First-principles data

Calculations on wurtzite AlN doped with 4.17% Gd on the cation sites (zero stress, one Al46Gd2N48 special quasirandom structure (SQS)) with PBEsol yield a piezoelectrically stiffened longitudinal sound velocity along the c axis of 9.99 km s⁻¹. Calculations on w-AlN with 12.5% of the cation sites occupied by Mg and 12.5% by Hf (dopants in fully substituted c-axis columns) (Al36Mg6Hf6N48 supercell, cell shape and volume relaxed to zero stress) with r2SCAN yield a piezoelectrically stiffened longitudinal sound velocity along the c axis of 8.59 km s⁻¹. Calculations on wurtzite AlN doped with 33.3% In on the cation sites ((0001)-oriented film at +3% biaxial strain, single Al32In16N48 special quasirandom structure) with LDA (remark: not checked against measurements) yield a piezoelectrically stiffened longitudinal sound velocity along the c axis of 7.86 km s⁻¹. With LDA, we obtain for wurtzite GaN alloyed with Be and Sn at 25% and 25% of the cation sites, respectively (zero stress, one Ga24Be12Sn12N48 special quasirandom structure (SQS)) (remark: not checked against measurements) a piezoelectrically stiffened longitudinal sound velocity along the c axis of 7.59 km s⁻¹. Calculations on wurtzite-type ZnO containing Ga at 8.33% of cation sites and charge-balancing cation vacancies at 4.17% of cation sites (zero stress, one Zn42Ga4O48 special quasirandom structure (SQS)) with r2SCAN (remark: not checked against measurements) yield a piezoelectrically stiffened longitudinal sound velocity along the c axis of 6.19 km s⁻¹. Calculations on B4 GaN with 4.17% P occupancy of the anion site (Ga48P2N46 supercell, cell shape and volume relaxed to zero stress) with r²SCAN+rVV10 (remark: not checked against measurements) yield a piezoelectrically stiffened longitudinal sound velocity along the c axis of 8.08 km s⁻¹. Calculations on wurtzite Ga0.75Sc0.25N doped with 8.33% Al on the cation sites (zero stress, one Ga32Sc12Al4N48 special quasirandom structure (SQS)) with LDA (remark: not checked against measurements) yield a piezoelectrically stiffened longitudinal sound velocity along the c axis of 7.40 km s⁻¹. With r²SCAN+rVV10, we obtain for Sc-doped wurtzite AlN (25% of cations replaced), dopants in full columns along [0001] (Al36Sc12N48 supercell, cell shape and volume relaxed to zero stress) a piezoelectrically stiffened longitudinal sound velocity along the c axis of 9.56 km s⁻¹. With r2SCAN, we obtain for wurtzite ZnO doped with 8.33% Ca on the cation sites ((0001)-oriented film at 0% biaxial strain, single Zn44Ca4O48 special quasirandom structure) (remark: not checked against measurements) a piezoelectrically stiffened longitudinal sound velocity along the c axis of 6.22 km s⁻¹. Calculations on wurtzite AlN alloyed with Ca and Zr at 4.17% and 4.17% of the cation sites, respectively (zero stress, one Al44Ca2Zr2N48 special quasirandom structure (SQS)) with HSE06 yield a piezoelectrically stiffened longitudinal sound velocity along the c axis of 10.25 km s⁻¹. With r²SCAN+rVV10, we obtain for wurtzite-type Al0.75Sc0.25N containing Hf at 6.25% of cation sites and charge-balancing cation vacancies at 2.08% of cation sites ((0001)-oriented film at +1% biaxial strain, single Al32Sc12Hf3N48 special quasirandom structure) (remark: not checked against measurements) a piezoelectrically stiffened longitudinal sound velocity along the c axis of 8.20 km s⁻¹. Calculations on wurtzite AlN doped with 8.33% B on the cation sites ((0001)-oriented film at +2% biaxial strain, single Al44B4N48 special quasirandom structure) with PBEsol (remark: not checked against measurements) yield a piezoelectrically stiffened longitudinal sound velocity along the c axis of 10.50 km s⁻¹.